Computed values

Within RPBE, an oxygen–oxygen defect pair (ON–ON) in hexagonal BN (defect charge -1, point-group symmetry C1, measured lattice constants) is found to have a mean O–B distance over 2 neighbors of the defect O with the shorter nearest-B distance of 1.386 Å and an avg. O–B separation (2 B neighbours, O of the defect more distant from its closest B) of 1.423 Å.